First-principles data

Task: estimate the PBEsol + defect scattering theory result for a W-on-Al substitution (W(Al)) in Al3Ru2 [I4/mmm] (2a sublattice of Al) (remark: not checked against measurements).
Answer: Δρ0,avg/c in the dilute limit 39.6 μΩ cm per at.%

Q: What does RPBE give for an isolated Ni adatom on Ni(111)?
A: The nearest Ni neighbor distance in the transition-state geometry of the most favorable hop is 2.27 angstrom, the adatom z coordinate at the saddle point of the easiest hop, with the clean surface's topmost atom at z = 0 is 1.79 angstrom, the Bader charge at the transition state of the lowest-barrier hop is 0.07 e and the abs(ms) of the adatom from Hirshfeld partitioning, saddle point of the lowest-barrier hop is 0.89 μ_B.

Task: estimate the ωB97M-V//ωB97X-D3(BJ) result for gaseous SnMe3(NC4H8) (name: trimethyl(pyrrolidino)tin) (remark: the ion is at best metastable).
Answer: contribution from outside the free atoms' occupied shells to the extra electron's orbital in the optimised anion 8 % and r_rms of the extra electron's orbital in the relaxed anion 2.4 angstrom

Q: What does a mean-field microkinetic model on RPBE//rev-vdW-DF2 (worse than guessing on published processes) give for Rh thermal ALD process RhH(CO)4/NH3/H2 on Rh(111) (doses: 10 Pa for 2 s then 100 Pa for 10 s then 100 Pa for 10 s, with 5 s purges) (remark: this model missed its lab check; the model has no sink for the precursor's carbon, so any that stays limits growth; unlimited, CVD-like growth from an endless supply of gas)?
A: The net Rh loading per cycle at T = 100 °C is 3200 atoms/nm², the net Rh loading per cycle at T = 200 °C is 160000 atoms/nm², the net Rh loading per cycle at T = 300 °C is 150000 atoms/nm² and the net Rh loading per cycle at T = 400 °C is 140000 atoms/nm².

Q: What does HISS give for the F dopant at the O site of amorphous In-Zn-O with cation ratio In:Zn = 1:1 (O site, host d(O–Zn) = 1.97, 1.98, 2.02 Å and d(O–In) = 2.21 Å, EF = E_CBM, μ = ½E(F2) and ½E(O2)) (remark: a learned potential made the glass; not checked against measurements; one site in one model)?
A: The E_form, charge state +1 is -1.29 eV.

Task: estimate the BEEF-vdW on rescaled rev-vdW-DF2 geometries result for one Mg dopant at a first-layer W lattice site of the W(110) slab (remark: the same calculation in rev-vdW-DF2 missed its lab check on pure metals).
Answer: substitutional energy of Mg at the W site (μ_Mg and μ_W from the pure solids) -0.15 eV and solute segregation energy (zero at the corresponding site 4.4 Å deep, negative where this site is more stable) -1.41 eV

Task: estimate the GGA-PBEsol result for Ca-Sn co-doped wurtzite AlN with 4.17% Ca and 4.17% Sn on the cation sites (zero stress, one Al44Ca2Sn2N48 special quasirandom structure (SQS)).
Answer: longitudinal wave velocity along the c axis at constant electric displacement 10.03 km/s

Q: What does transition-state theory on CCSD(T)//PBE0-D3(BJ) give for the gas-phase reaction AlMe2Et → AlHMe2 + C2H4 (remark: not checked against measurements)?
A: The log10[k∞(200 °C)/s⁻¹] is -3.3, the log10[k∞(300 °C)/s⁻¹] is -0.6 and the log10[k∞(400 °C)/s⁻¹] is 1.3.

Q: What does r2SCAN+rVV10 give for MoCl5 adsorbed on a full inhibitor layer of phenol (bound by phenol → C6H5O* + ½ H2; 2.6 per nm²), less one molecule per cell, on clean molybdenum (110) surface (simulation cell cross-section 1.54 nm²) (remark: not checked against measurements)?
A: The molecular ΔE_ads (negative for binding) is -6.32 eV.

Q: What does r2SCAN-D4//ωB97X-D3(BJ) give for the gas-phase dissociative electron attachment e⁻ + BMeCl2 → BCl2 + CH3⁻ (remark: not checked against measurements)?
A: The 0 K thermochemical threshold energy is 4.30 eV.

Q: What does DFT-LDA give for an antiparallel bilayer of PtS2 sliding from AbC AcB to AbC BaC stacking (at +4% biaxial strain, sites lettered from the bottom, anions in capitals) (remark: not checked against measurements)?
A: The Frenkel-Kontorova shear soliton energy is 1.071 eV/nm, the tensile domain-wall energy per unit length in the FK model is 1.651 eV/nm and the Frenkel–Kontorova width of a tensile-type domain wall is 4.52 nm.

Task: estimate the RPBE-D3//r2SCAN+rVV10 result for acetic acid adsorbed on Si(100)-(2×1), with one F on each dimer atom (coverage 0.85 per nm², intact) (remark: not checked against measurements; at best metastable, as a reacted form is lower in r2SCAN+rVV10).
Answer: electronic adsorption energy ΔE_ads, exothermic negative -0.51 eV

Q: What does r2SCAN+rVV10//rev-vdW-DF2 give for the reaction cyclo[CH2CHCHCHCHCH]* → C6H6* + H* on Si-terminated hexagonal MoSi2(10-11) (remark: the same calculation in rev-vdW-DF2 missed its lab check)?
A: The energy barrier for the surface reaction from the adsorbed initial state is 1.04 eV.

Task: estimate the CCSD(T)//ωB97X-D3(BJ) result for gaseous BFI2 (name: fluorodiiodoborane).
Answer: vertical IP 9.71 eV

Task: estimate the rev-vdW-DF2 result for SiMe3(NHSiMe3) adsorbed on bare RuAl(110) (non-dissociative adsorption, θ = 1.00 nm⁻²) (remark: the same calculation in r2SCAN+rVV10 missed its lab check; at best metastable, as a reacted form is lower in r2SCAN+rVV10).
Answer: electronic adsorption energy ΔE_ads, exothermic negative -1.02 eV

Q: What does LAK with a full core hole on r2SCAN geometries give for an O atom (neighbours Zn at 1.88 Å (which has 4 O), Zn at 2.07 Å (5 O), Zn at 2.14 Å (4 O), In at 2.22 Å (5 O)) in amorphous In-Zn-O with In:Zn = 1:3 (non-defective cell, melt-quench realization 1, spectrum broadened by 1 eV, photon energies calibrated using the experimental ZnO peak) (remark: such values missed their lab check; a learned potential made the glass)?
A: The O K-edge absorption threshold (taken at a cross-section of 0.25 Mb) is 531.21 eV, the center of mass of the O K-edge XAS spectrum between 528 and 548 eV is 538.32 eV, the position of the 1st of 3 absorption peaks at the O K edge is 533.4 eV, the position of the 2nd of 3 oxygen K-edge absorption peaks is 536.1 eV and the O K-edge XANES peak position (peak 3 of 3) is 541.0 eV.

Q: What does HSE give for H interstitial near the Si(001) interface with Al2O3 (0.2 Å into the Si from interface 2, the lower (001) face of Si against Al2O3, bonded to 1 O at charge +1, bonded to 1 Si at charge -1) (remark: one site in one model; a metastable level; this method missed its lab check; includes rebonding)?
A: The vertical charge transition level above the Si VBM (charge 0 → -1) is 1.32 eV, the E(q = -1, geometry of q = 0) − E(q = -1, relaxed geometry) is 0.93 eV and the offset ΔQ of the potential energy minima in the configuration coordinate diagram, 0/-1 is 7.4 amu^½ Å.

Q: What does ωB97M-V/SMD//B3LYP-D4 with 12 explicit outer waters and a learned potential's vibrations give for the aqueous conversion of [Fe(H2P2O7)(H2O)4]⁺ (octahedral, sextet, ligand bound by 2 phosphoryl O, protonated at phosphoryl O ×2) to [Fe(H2P2O7)(H2O)5]⁺ (octahedral, sextet, ligand bound by 1 phosphoryl O, protonated at phosphoryl O ×2) (balanced by liquid water; ligand, in any protonation state: pyrophosphate) (remark: not checked against measurements; unsure by about 10 kJ/mol)?
A: The Gibbs energy change under standard-state conditions at 25 °C is 1.0 kJ mol⁻¹.

Q: What does r²SCAN give for amorphous gallium zinc oxide (Ga:Zn = 1:2 in atomic ratio) with interstitial oxygen (at a site where it rests at charge 0 as a peroxide ion, with O bonded to Zn at 1.97 Å, Zn at 2.04 Å, Zn at 2.20 Å, and O bonded to Zn at 2.01 Å, Ga at 2.20 Å, Zn at 2.50 Å) (remark: a learned potential made the glass; not checked against measurements, and a related check on crystals missed; a single hole may be bound too weakly; one site in one model)?
A: The Ec − ε(0/−) is 0.61 eV and the ε(0/−) − Ev is 0.93 eV.

Q: What does r²SCAN give for hcp-Ru STGB (10-11)[1-210] with C solute (A = 0.66 nm² per solute) (remark: not checked against measurements)?
A: The surface binding energy of the solute relative to an interstitial site in bulk Ru, negative for binding, at the most stable site on either fracture surface is -2.29 eV.

Q: What does r2SCAN ΔSCF on r2SCAN+rVV10 geometries give for an N atom (in a molecule with no bond to the surface; bonded to 2 H and C; accepting an H bond from O) of intact adsorbed (3-aminopropyl)triethoxysilane on amorphous SiO2 with 4.1 OH per nm² (coverage 0.69 per nm²) (remark: its lab check passed, but had no case like this; one small patch, and a learned potential made the glass; the surface is metastable, as it has a lower form)?
A: The N 1s XPS binding energy referred to the vacuum level of the surface before adsorption and calibrated to a single measured peak is 405.07 eV.

Task: estimate the LAK on r2SCAN geometries result for a Ga atom (bonded to 4 O; 3.76 Å from the defect) at an O vacancy holding one H (charge -1; as H on metal; the missing O was bonded to 1 Ga and 2 Zn; nearest metals Ga at 1.8 Å, Zn at 2.1 Å, Zn at 2.6 Å, In at 2.9 Å and Ga at 3.1 Å) in InGaZnO4 (amorphous, low density, 5.53 g/cm³) (remark: such values missed their lab check; a learned potential made the glass; the structure isn't a minimum in HSE06; it may ionize in a larger cell; metals trap two of the electrons, and in HSE06 such forms are almost never as stable as charge +1; includes a lasting rearrangement of the glass).
Answer: ⁷¹Ga QCC (C_Q) -13.0 MHz

Q: What does harmonic transition-state theory on RPBE//rev-vdW-DF2 give for SiCl2I* → SiClI* + Cl* on the Si-terminated tetragonal WSi2(112) surface (remark: the saddle has no imaginary mode on a rigid slab)?
A: The log₁₀ of the forward rate constant kf (s⁻¹) at 200 °C is 8.1, the log₁₀ of the forward rate constant kf (s⁻¹) at 300 °C is 8.8, the log₁₀ of the forward rate constant kf (s⁻¹) at 400 °C is 9.4 and the 300 °C reverse rate constant per site at unit coverages, log10(k/s⁻¹) is 6.3.

Q: What does HSE06 ΔSCF on r2SCAN+rVV10 geometries give for a C atom (bonded to 3 H and Al) of intact adsorbed AlMe3 on hydroxylated monoclinic HfO2(-111) surface (2.3 terminal OH/nm², 2.3 bridging OH/nm²) (surface coverage 0.76 nm⁻²) (remark: not checked against measurements)?
A: The ΔEB(C 1s) relative to gaseous Me3Al (reference C bound to 3 H and Al) is -1.73 eV.